Computed values

[DFT-HSE06] 2H-MoTe2, Br atom occupying a Te lattice site (Br(Te)): minimum Br–Mo interatomic distance in charge state 0 = 2.59 Å, displacement of Br from the lattice site in charge state 0 = 0.18 Å, minimum Br–Mo interatomic distance in charge state -1 = 2.66 Å, displacement of Br from the lattice site in charge state -1 = 0.19 Å